Simulation summary

Formula  Symmetry  Functional  Volume [Å³ per atom]
ordered GaP0.6As0.4  Cm  PBEsol  21
Ag2AuPt  P-6m2  r2SCAN  17
Ca2ZnNBi  P2_1/m  HSE06  23
TaScO4  Pmn2_1  SevenNet-0+D3(BJ) (machine-learned potential)  20
Nb3ZnMgIn  I4/mmm  PBEsol  17
IrCoSrGe2  F222  MACE-MPA-0 (machine-learned potential)  19
ordered Ga0.75In0.25As0.875Sb0.125  Cm  PET-OMAD-S (machine-learned potential)  25
V2Ca2SrO8  C2/m  r2SCAN  13
PtNiFe6N2  Fm-3m  r2SCAN  11
Nb2CN  Imm2  MACE-MPA-0 (machine-learned potential)  11
CaPtIn6  P4/mmm  PBEsol  25
ordered Mg0.5Cd0.5S0.5Te0.375Se0.125  I4/mmm  PBEsol  22
ScO  R-3m  r2SCAN  14
PbPdF6  R-3m  r2SCAN  13
Al3CoPt2  P4/mmm  r2SCAN  13
AuLaAsH  P3m1  r2SCAN+rVV10  19